DFT results

At the HSE06 on r²SCAN geometries level, an In atom (neighbours O at 2.09, 2.10, 2.12, 2.14 and 2.18 Å; nearest metal Zn at 2.94 Å; 5.31 Å from the defect) at an O vacancy holding one H (charge 0; as H on metal; the missing O was bonded to 3 In and 1 Zn; nearest metals In at 1.8 Å, Zn at 2.2 Å, In at 2.5 Å, In at 2.7 Å and In at 2.8 Å) in amorphous InGaZnO4 of low density (5.53 g/cm³) (remark: not checked against measurements; a learned potential made the glass; it may ionize in a larger cell; this method's Ga and In couplings were 30 to 70% too small in two measured radicals; the isotropic part lacks core polarization; this form is never the stable one in HSE06) shows an isotropic ¹¹⁵In hyperfine coupling of 131 MHz, a principal ¹¹⁵In hyperfine value (smallest in size) of 127 MHz, a principal ¹¹⁵In hyperfine value (middle in size) of 127 MHz and a principal ¹¹⁵In hyperfine value (largest in size) of 140 MHz.